Crystal	Case	Theory	Remark	Result
bare Cu(111)	RuO4 adsorbed on a full inhibitor layer of 2,2,6,6-tetramethyl-3,5-heptanedione (enol) (bound by Hthd → C11H19O2* + ½ H2; 1.3 per nm²), 1.48 nm² cell, gas at 10 Pa	transition-state theory on rev-vdW-DF2//r²SCAN+rVV10	not checked against measurements; the inhibitors move aside, over an unknown barrier; with estimated vibrations	log10 of the fractional coverage of physisorbed or chemisorbed intact molecules in equilibrium with the gas at 250 °C, not counting reactions 0.0
OH-terminated amorphous SiO2 (4.1 OH nm⁻²)	Hf(NO3)4 adsorbed on a full inhibitor layer of (dimethylamino)trimethylsilane (bound by SiMe3(NMe2) + H* → SiC3H9* + C2H7N; 2.8 per nm²), less one molecule per cell,, at a gas pressure of 10 Pa, in a 1.45 nm² simulation cell	transition-state theory on r²SCAN+rVV10	not checked against measurements; one patch of a glass that a learned potential made; the slab has a lower form; with estimated vibrations	log10 of the fractional coverage of physisorbed or chemisorbed intact molecules in equilibrium with the gas at 250 °C, not counting reactions -6.4
TiN(100) (clean surface)	tetrakis(dimethylamido)hafnium adsorbed on a full inhibitor layer of butanethiol (bound by BuSH → C4H9S* + ½ H2; 5.6 per nm²), less one molecule per cell,, at a gas pressure of 10 Pa, in a 1.78 nm² simulation cell	transition-state theory on r²SCAN+rVV10	not checked against measurements; its electronic state is in doubt; the reference layer relaxed to a lower form; with estimated vibrations	log10 of the fractional coverage of physisorbed or chemisorbed intact molecules in equilibrium with the gas at 250 °C, not counting reactions -10.0
hydroxylated m-ZrO2(-111) with 4.5 × 10¹⁴ bridging OH/cm²	HfI4 adsorbed, at a gas pressure of 10 Pa, in a 1.33 nm² simulation cell	transition-state theory on HSE06-D3(BJ)//r²SCAN+rVV10	not checked against measurements; includes a rearrangement of the surface	log10 of the fractional coverage of physisorbed or chemisorbed intact molecules in equilibrium with the gas at 250 °C, not counting reactions 0.0
OH-terminated amorphous HfO2 (6.7 OH nm⁻²)	(cyclopentadienyl)tris(dimethylamido)hafnium adsorbed on a full inhibitor layer of butyltrihydroxysilane (bound by Si(nBu)(OH)3 + OH* → SiC4H11O3* + H2O; 4.2 per nm²), less one molecule per cell,, at a gas pressure of 10 Pa, in a 1.19 nm² simulation cell	transition-state theory on HSE06-D3(BJ)//r²SCAN+rVV10	not checked against measurements; one patch of a glass that a learned potential made; the reference layer relaxed to a lower form; with estimated vibrations	log10 of the fractional coverage of physisorbed or chemisorbed intact molecules in equilibrium with the gas at 250 °C, not counting reactions -7.3
OH-terminated amorphous Al2O3 (7.2 OH nm⁻²)	MoO2Cl2 adsorbed on a full inhibitor layer of CF3C2H4SH (bound by CF3C2H4SH + OH* → C3H4SF3* + H2O; 2.7 per nm²), at a gas pressure of 10 Pa, in a 1.11 nm² simulation cell	transition-state theory on r²SCAN+rVV10	not checked against measurements; one patch of a glass that a learned potential made; the slab has a lower form; with estimated vibrations	log10 of the fractional coverage of physisorbed or chemisorbed intact molecules in equilibrium with the gas at 400 °C, not counting reactions -4.3
bare W(110)	bis(tert-butylimido)bis(dimethylamido)molybdenum adsorbed on a full inhibitor layer of acetic acid (bound by AcOH → C2H3O2* + ½ H2; 7.4 per nm²), 1.48 nm² cell, gas at 10 Pa	transition-state theory on optB88-vdW//r²SCAN+rVV10	not checked against measurements; with estimated vibrations	log10 of the fractional coverage of physisorbed or chemisorbed intact molecules in equilibrium with the gas at 250 °C, not counting reactions -8.1
bare molybdenum(110)	Mo(CO)6 adsorbed on a full inhibitor layer of butylamine (bound by BuNH2 → C4H10N* + ½ H2; 5.9 per nm²), less one molecule per cell,, at a gas pressure of 10 Pa, in a 1.54 nm² simulation cell	transition-state theory on rev-vdW-DF2//r²SCAN+rVV10	not checked against measurements; it binds more strongly between the inhibitors; its electronic state is in doubt; with estimated vibrations	log10 of the fractional coverage of physisorbed or chemisorbed intact molecules in equilibrium with the gas at 250 °C, not counting reactions -9.5
amorphous Si3N4 bearing 4.3 fluorine atoms and 4.3 NH groups per square nanometer	(cyclopentadienyl)tris(dimethylamido)hafnium adsorbed, at a gas pressure of 10 Pa, in a 1.16 nm² simulation cell	transition-state theory on optB88-vdW//r²SCAN+rVV10	not checked against measurements; one patch of a glass that a learned potential made; the adsorbed molecule has a nearly broken bond; the slab has a lower form	log10 of the fractional coverage of physisorbed or chemisorbed intact molecules in equilibrium with the gas at 250 °C, not counting reactions -8.0
bare Ru(0001)	hexanethiol adsorbed, 1.01 nm² cell, gas at 10 Pa	transition-state theory on r²SCAN+rVV10	-	log10 of the fractional coverage of physisorbed or chemisorbed intact molecules in equilibrium with the gas at 250 °C, not counting reactions 0.0
Si(100)-(2×1), with one H on each dimer atom	acetylacetone (enol) adsorbed, 1.18 nm² cell, gas at 10 Pa	transition-state theory on optB88-vdW//r²SCAN+rVV10	not checked against measurements	log10 of the fractional coverage of physisorbed or chemisorbed intact molecules in equilibrium with the gas at 250 °C, not counting reactions -8.7